Computed values

reaction Rh(CH2CHCHCH2)Cp(g) + 9 (CH3)2NNH2(g) → Rh(s) + 9 CH3NCH2(g) + 9 HCN(g) + 29/2 H2(g) / r2SCAN+rVV10//rev-vdW-DF2 (remark: this method missed its lab check, putting depositions too far uphill) / E$_{elec}$(products) − E$_{elec}$(reactants): 17.81 eV / Δ$_r$G at 200 °C, p$_i$ = 1 bar for every gas: -2.08 eV / Δ$_r$G at 300 °C, p$_i$ = 1 bar for every gas: -5.34 eV / Δ$_r$G at 400 °C, p$_i$ = 1 bar for every gas: -8.65 eV
the reaction 2 Ru(C6H6)(chd)(g) + 6 SiH3Cl(g) → Ru2Si3(s) + 2 C6H6(g) + 3 SiCl2(g) + 6 C2H2(g) + 11 H2(g), chd: 1,3-cyclohexadiene / r2SCAN+rVV10//rev-vdW-DF2 (remark: this method missed its lab check, putting depositions too far uphill) / E$_{elec}$(products) − E$_{elec}$(reactants): 14.47 eV / Δ$_r$G at 200 °C, p$_i$ = 1 bar for every gas: 3.74 eV / Δ$_r$G at 300 °C, p$_i$ = 1 bar for every gas: 1.80 eV / Δ$_r$G at 400 °C, p$_i$ = 1 bar for every gas: -0.16 eV
reaction MoOCl4(g) + 2 NH3(g) → Mo(s) + N2(g) + 4 HCl(g) + H2O(g) / RPBE//rev-vdW-DF2 (remark: this method missed its lab check, putting depositions too far uphill) / E$_{elec}$(products) − E$_{elec}$(reactants): 2.29 eV / Δ$_r$G at 200 °C, p$_i$ = 1 bar for every gas: -0.06 eV / Δ$_r$G at 300 °C, p$_i$ = 1 bar for every gas: -0.46 eV / Δ$_r$G at 400 °C, p$_i$ = 1 bar for every gas: -0.86 eV
reaction WOCl4(g) + 4 SiH2Cl2(g) → WSi2(s) + SiCl4(g) + SiCl3OH(g) + H2(g) + 5 HCl(g) / rev-vdW-DF2 (remark: this method missed its lab check, putting depositions too far uphill) / E$_{elec}$(products) − E$_{elec}$(reactants): -0.10 eV / Δ$_r$G at 200 °C, p$_i$ = 1 bar for every gas: -1.60 eV / Δ$_r$G at 300 °C, p$_i$ = 1 bar for every gas: -1.91 eV / Δ$_r$G at 400 °C, p$_i$ = 1 bar for every gas: -2.21 eV
reaction 3 Ir(acac)(CO)2(g) + 5 SiH3N(CH3)2(g) → Ir3Si5(s) + 3 CH3C(O)CHCCH2(g) + 2 CH3NCH2(g) + 3 HCN(g) + 9 CO(g) + 35/2 H2(g), acac: acetylacetonate / r2SCAN+rVV10//rev-vdW-DF2 (remark: this method missed its lab check, putting depositions too far uphill) / E$_{elec}$(products) − E$_{elec}$(reactants): 21.28 eV / Δ$_r$G at 200 °C, p$_i$ = 1 bar for every gas: 0.70 eV / Δ$_r$G at 300 °C, p$_i$ = 1 bar for every gas: -2.85 eV / Δ$_r$G at 400 °C, p$_i$ = 1 bar for every gas: -6.42 eV
reaction Ru(MeCp)2(g) + 17/2 CH3OH(g) → Ru(s) + 17/2 CO(g) + 12 CH4(g) / rev-vdW-DF2 (remark: this method missed its lab check, putting depositions too far uphill) / E$_{elec}$(products) − E$_{elec}$(reactants): 0.54 eV / Δ$_r$G at 200 °C, p$_i$ = 1 bar for every gas: -8.00 eV / Δ$_r$G at 300 °C, p$_i$ = 1 bar for every gas: -9.52 eV / Δ$_r$G at 400 °C, p$_i$ = 1 bar for every gas: -11.03 eV
reaction Ir(C2H4)2Cp(g) + 18 H2O(g) → Ir(s) + 9 CO2(g) + 49/2 H2(g) / rev-vdW-DF2 (remark: this method missed its lab check, putting depositions too far uphill) / E$_{elec}$(products) − E$_{elec}$(reactants): 7.06 eV / Δ$_r$G at 200 °C, p$_i$ = 1 bar for every gas: -4.49 eV / Δ$_r$G at 300 °C, p$_i$ = 1 bar for every gas: -6.01 eV / Δ$_r$G at 400 °C, p$_i$ = 1 bar for every gas: -7.59 eV
the reaction 3 Rh(C2H4)2Cp(g) + 2 Si2H6(g) → Rh3Si4(s) + 3 CpH(g) + 6 C2H4(g) + 9/2 H2(g) / optB88-vdW//rev-vdW-DF2 (remark: this method missed its lab check, putting depositions too far uphill) / E$_{elec}$(products) − E$_{elec}$(reactants): -4.55 eV / Δ$_r$G at 200 °C, p$_i$ = 1 bar for every gas: -10.19 eV / Δ$_r$G at 300 °C, p$_i$ = 1 bar for every gas: -11.30 eV / Δ$_r$G at 400 °C, p$_i$ = 1 bar for every gas: -12.38 eV
reaction 3 Ir(CH2CHCH2)(CO)3(g) + SiHCl3(g) + 5/2 H2(g) → Ir3Si(s) + 3 CH3CHCH2(g) + 9 CO(g) + 3 HCl(g) / r2SCAN+rVV10//rev-vdW-DF2 (remark: this method missed its lab check, putting depositions too far uphill) / E$_{elec}$(products) − E$_{elec}$(reactants): 5.23 eV / Δ$_r$G at 200 °C, p$_i$ = 1 bar for every gas: -1.00 eV / Δ$_r$G at 300 °C, p$_i$ = 1 bar for every gas: -2.24 eV / Δ$_r$G at 400 °C, p$_i$ = 1 bar for every gas: -3.45 eV
reaction Co(Me-amd)2(g) + 2 SiH3CH3(g) → CoSi2(s) + 2 CH3NC(CH3)NCH2(g) + C2H4(g) + 5 H2(g), Me-amd: N,N'-dimethylacetamidinate / RPBE//rev-vdW-DF2 (remark: this method missed its lab check, putting depositions too far uphill) / E$_{elec}$(products) − E$_{elec}$(reactants): 1.85 eV / Δ$_r$G at 200 °C, p$_i$ = 1 bar for every gas: -1.48 eV / Δ$_r$G at 300 °C, p$_i$ = 1 bar for every gas: -2.04 eV / Δ$_r$G at 400 °C, p$_i$ = 1 bar for every gas: -2.62 eV
reaction Ni(Me-amd)2(g) + 2/3 Si3H8(g) → NiSi2(s) + HMe-amd(g) + CH3NCCH2(g) + CH2NH(g) + 8/3 H2(g), HMe-amd: N,N'-dimethylacetamidine, Me-amd: N,N'-dimethylacetamidinate / r2SCAN+rVV10//rev-vdW-DF2 (remark: this method missed its lab check, putting depositions too far uphill) / E$_{elec}$(products) − E$_{elec}$(reactants): 0.27 eV / Δ$_r$G at 200 °C, p$_i$ = 1 bar for every gas: -2.42 eV / Δ$_r$G at 300 °C, p$_i$ = 1 bar for every gas: -2.93 eV / Δ$_r$G at 400 °C, p$_i$ = 1 bar for every gas: -3.43 eV
reaction Mo(N(CH3)2)4(g) + 2 SiH3CH3(g) → MoSi2(s) + 2 HN(CH3)2(g) + 2 CH3NCH2(g) + 2 H2(g) + 2 CH4(g) / RPBE//rev-vdW-DF2 (remark: this method missed its lab check, putting depositions too far uphill) / E$_{elec}$(products) − E$_{elec}$(reactants): -1.96 eV / Δ$_r$G at 200 °C, p$_i$ = 1 bar for every gas: -5.15 eV / Δ$_r$G at 300 °C, p$_i$ = 1 bar for every gas: -5.79 eV / Δ$_r$G at 400 °C, p$_i$ = 1 bar for every gas: -6.42 eV
reaction Ti(N(CH3)2)4(g) + Al(C2H5)3(g) → TiAl(s) + 2 HN(CH3)2(g) + 2 CH3NCH2(g) + 3 C2H4(g) + 3/2 H2(g) / RPBE//rev-vdW-DF2 (remark: this method missed its lab check, putting depositions too far uphill) / E$_{elec}$(products) − E$_{elec}$(reactants): 4.81 eV / Δ$_r$G at 200 °C, p$_i$ = 1 bar for every gas: 0.00 eV / Δ$_r$G at 300 °C, p$_i$ = 1 bar for every gas: -0.88 eV / Δ$_r$G at 400 °C, p$_i$ = 1 bar for every gas: -1.75 eV
reaction 2 Ni(CH2CHCH2)Cp(g) + SiCl4(g) + 8/5 H2(g) → Ni2Si(s) + 16/5 CpH(g) + 4 HCl(g) / r2SCAN+rVV10//rev-vdW-DF2 (remark: this method missed its lab check, putting depositions too far uphill) / E$_{elec}$(products) − E$_{elec}$(reactants): 1.36 eV / Δ$_r$G at 200 °C, p$_i$ = 1 bar for every gas: -0.61 eV / Δ$_r$G at 300 °C, p$_i$ = 1 bar for every gas: -1.00 eV / Δ$_r$G at 400 °C, p$_i$ = 1 bar for every gas: -1.37 eV
the reaction Ni(Me-amd)2(g) + 2 Al(CH3)3(g) → Ni(s) + 2 Al(Me-amd)(CH3)2(g) + 1/3 C2H2(g) + 4/3 CH4(g), Me-amd: N,N'-dimethylacetamidinate / r2SCAN+rVV10//rev-vdW-DF2 (remark: this method missed its lab check, putting depositions too far uphill) / E$_{elec}$(products) − E$_{elec}$(reactants): -3.91 eV / Δ$_r$G at 200 °C, p$_i$ = 1 bar for every gas: -4.08 eV / Δ$_r$G at 300 °C, p$_i$ = 1 bar for every gas: -4.13 eV / Δ$_r$G at 400 °C, p$_i$ = 1 bar for every gas: -4.17 eV
reaction Co(EtCp)2(g) + 2 Al(CH3)2Cl(g) + 11/2 H2(g) → CoAl(s) + Al(CH3)Cl2(g) + 7 C2H4(g) + 2 CH3(g) + CH4(g) / optB88-vdW//rev-vdW-DF2 (remark: this method missed its lab check, putting depositions too far uphill) / E$_{elec}$(products) − E$_{elec}$(reactants): 3.68 eV / Δ$_r$G at 200 °C, p$_i$ = 1 bar for every gas: 1.72 eV / Δ$_r$G at 300 °C, p$_i$ = 1 bar for every gas: 1.22 eV / Δ$_r$G at 400 °C, p$_i$ = 1 bar for every gas: 0.75 eV
the reaction 23 Mo(s) + Mo(CH2CHCHCH2)3(g) → 12 Mo2C(s) + 9 H2(g) / r2SCAN+rVV10//rev-vdW-DF2 (remark: this method missed its lab check, putting depositions too far uphill) / E$_{elec}$(products) − E$_{elec}$(reactants): -6.87 eV / Δ$_r$G at 200 °C, p$_i$ = 1 bar for every gas: -13.52 eV / Δ$_r$G at 300 °C, p$_i$ = 1 bar for every gas: -14.46 eV / Δ$_r$G at 400 °C, p$_i$ = 1 bar for every gas: -15.43 eV
reaction Ti(CH3)2Cp2(g) + 17/2 [AlH(CH3)2]2(g) → Al3Ti(s) + 2 AlCp(g) + 12 Al(CH3)3(g) + 17/2 H2(g) / rev-vdW-DF2 (remark: this method missed its lab check, putting depositions too far uphill) / E$_{elec}$(products) − E$_{elec}$(reactants): 7.20 eV / Δ$_r$G at 200 °C, p$_i$ = 1 bar for every gas: -2.59 eV / Δ$_r$G at 300 °C, p$_i$ = 1 bar for every gas: -4.45 eV / Δ$_r$G at 400 °C, p$_i$ = 1 bar for every gas: -6.31 eV
the reaction 2 Co(acac)3(g) + 9 Al(N(CH3)2)3(g) → Co2Al9(s) + 6 CH3CHCH2(g) + 15 CH3NCH2(g) + 6 C2H4(g) + 12 HCN(g) + 12 CO(g) + 57/2 H2(g), acac: acetylacetonate / optB88-vdW//rev-vdW-DF2 (remark: this method missed its lab check, putting depositions too far uphill) / E$_{elec}$(products) − E$_{elec}$(reactants): 69.03 eV / Δ$_r$G at 200 °C, p$_i$ = 1 bar for every gas: 10.57 eV / Δ$_r$G at 300 °C, p$_i$ = 1 bar for every gas: 0.39 eV / Δ$_r$G at 400 °C, p$_i$ = 1 bar for every gas: -9.80 eV
the reaction Ni(EtCp)2(g) + 3 AlH3(N(CH3)3)(g) → NiAl3(s) + 2 cyclo[C(CHCH3)CHCHCHCH](g) + 3 N(CH3)3(g) + 11/2 H2(g) / RPBE//rev-vdW-DF2 (remark: this method missed its lab check, putting depositions too far uphill) / E$_{elec}$(products) − E$_{elec}$(reactants): -1.14 eV / Δ$_r$G at 200 °C, p$_i$ = 1 bar for every gas: -5.51 eV / Δ$_r$G at 300 °C, p$_i$ = 1 bar for every gas: -6.31 eV / Δ$_r$G at 400 °C, p$_i$ = 1 bar for every gas: -7.13 eV
reaction Rh(C2H4)2Cp(g) + 2 AlH(CH3)2(g) → RhAl(s) + AlCp(g) + 1/3 CH2CHCCH(g) + 2 C2H4(g) + H2(g) + 8/3 CH4(g) / optB88-vdW//rev-vdW-DF2 (remark: this method missed its lab check, putting depositions too far uphill) / E$_{elec}$(products) − E$_{elec}$(reactants): -2.25 eV / Δ$_r$G at 200 °C, p$_i$ = 1 bar for every gas: -4.39 eV / Δ$_r$G at 300 °C, p$_i$ = 1 bar for every gas: -4.82 eV / Δ$_r$G at 400 °C, p$_i$ = 1 bar for every gas: -5.24 eV